r2SCAN meta-GGA predicts that orthorhombic BaAg$_2$VS$_4$ (space group I222) has a net magnetization of 0.1 Bohr magnetons per atom. r2SCAN meta-GGA gives a neutral Te vacancy (next to 3 Cu and 1 In) in rhombohedral copper indium telluride (CuInTe$_2$) (space group R3m) (28-atom cell, from the pure elements) a defect formation enthalpy ΔH$_f$ of 1.4 eV.